Computed values

K₂PbMgI₆ (P312) was studied in r2SCAN+rVV10, where its cell volume per atom equals 41.6 Å³/atom.

Within DFT-PBE, CaPdBi (F-43m) is found to have a cell volume per atom of 26.4 Å³/atom.